compound, case, functional, remark, result
wet-etch step in which aqueous OH⁻ breaks the Si-Ge bond of the SiGe cluster model Si(OH)₂F-GeH₃, "3 further explicit waters, etchant at 1 mol/L, associative path", ωB97M-V/C-PCM//B3LYP-D4, this method missed its lab check, ΔG_PC relative to isolated reactants (T = 25 °C) -115.8 kJ/mol
near-interface arsenic vacancy in the Al₂O₃/In-terminated InAs(001) stack, "2.0 Å into the InAs from interface 1, the upper cation-terminated (001) face of InAs against Al2O3, at a site bonded to 4 In", HSE06, one site in one model; one charge is only metastable; includes a wider rearrangement of the stack; the defect moves or rebonds away from this site; not converged with the cell's size; this method missed its lab check; includes rebonding, ΔQ (-1/-3) 38.8 amu^½ Å
amorphous Ga-Zn oxide (Ga:Zn = 1:1), "Ga atom (with a share of the trapped electrons; neighbours O at 1.88, 1.90 and 1.91 Å; nearest metal Ga at 2.41 Å; 4.21 Å from the defect) at interstitial H (charge -1; as a hydroxyl; nearest metals Zn at 2.2 Å, Zn at 2.5 Å, Ga at 2.7 Å, Ga at 2.8 Å and Ga at 3.0 Å)", HSE06 ΔSCF on r2SCAN geometries, "not checked against measurements; a learned potential made the glass; metals trap two of the electrons; without the cell's charged background, about 0.2 eV higher per unit of positive charge", gallium 2p core-level binding energy minus its mean value in the film without defects -0.86 eV
"S-covered Au(100) at a coverage of 5.9 S atoms/nm², starting from the clean surface", "removal of one surface atom as Au(g), 1.34 nm² cell", r2SCAN+rVV10, "not checked against measurements; a rebuilt layer, which a real surface needn't reach; an upper bound", "removal energy of the most easily removed site found, with surface species providing any ligands 4.16 eV"